We ran r2SCAN on RuVCN in P3m1 (on the lattice of RuMoCN) and found that its average nearest-neighbor distance is 2.059 angstrom and its mean distance between the vanadium site and the 6 closest atoms is 2.125 angstrom.

We ran PBE on an atomically thin sheet of Sn$_{3}$Se$_{5}$S (strained +2% along both in-plane axes) and found that its average nearest-neighbor distance is 2.704 angstrom, its thickness d from the bottommost to the topmost atom is 3.153 angstrom, its minimum distance from Se to its nearest neighbors is 2.745 angstrom and its longest center-to-vertex distance in the Se coordination polyhedron is 2.769 angstrom.

We ran PBE on Ti$_{3}$Co$_{2}$Ni$_{2}$Si$_{5}$ in Pmm2 (+3% (001) biaxial strain, out-of-plane dimension fixed) and found that its average nearest-neighbor distance is 2.415 angstrom, its minimum distance from Ti to its nearest neighbors is 2.400 angstrom and its longest center-to-vertex distance in the Ti coordination polyhedron is 3.044 angstrom.

When PbGeSSe in R3m (at the lattice parameters of PbSnSSe) is calculated with PBEsol, the average nearest-neighbor distance is 2.807 angstrom and the mean distance between the germanium site and the 6 closest atoms is 2.875 angstrom.

We ran PBE on Pb$_{4}$Sn$_{3}$Te$_{7}$ in C2/m (+3% uniaxial deformation along [100], cell otherwise fixed) and found that its average nearest-neighbor distance is 3.245 angstrom, its minimum distance from Te to its nearest neighbors is 3.218 angstrom and its longest center-to-vertex distance in the Te coordination polyhedron is 3.391 angstrom.

We ran PBE on NbFe6Ge6 in P6/mmm (+1.5% shear strain between [1-100] and [0001]) and found that its average nearest-neighbor distance is 2.510 angstrom, its minimum distance from Nb to its nearest neighbors is 2.729 angstrom and its longest center-to-vertex distance in the Nb coordination polyhedron is 3.247 angstrom.

When GaPb in R$\bar{3}$m (at the lattice parameters of AlPb) is calculated with PBE, the average nearest-neighbor distance is 3.241 angstrom and the mean distance between the gallium site and the 12 closest atoms is 3.314 angstrom.

We ran PBE on Ga$_{4}$N$_{3}$As in Pmm2 (+0.75% shear deformation between [010] and [100]) and found that its average nearest-neighbor distance is 2.052 angstrom, its minimum distance from N to its nearest neighbors is 1.977 angstrom and its longest center-to-vertex distance in the N coordination polyhedron is 2.055 angstrom.